SnGeSe$_{2}$ (space group Pmc2$_{1}$, No. 26), free-standing 2D crystal, layer count 1
functional: HSE06@PBE
calculated E$_{g}$^dir: 1.707 eV

γ-InSe, free-standing 2D crystal, 2 layers thick
functional: PBE+D4
calculated E$_{g}$^dir: 1.109 eV
observed: bulk InSe (rhombohedral, R3m): smallest direct gap = 1.35 eV